PBE run on GaBBi₂ (space group P3m1) finished: atomic volume = 27 Å³/atom
SevenNet-l3i5 (machine-learned potential) run on MgZn₄Se₅ (space group R3m) finished: atomic volume = 24 Å³/atom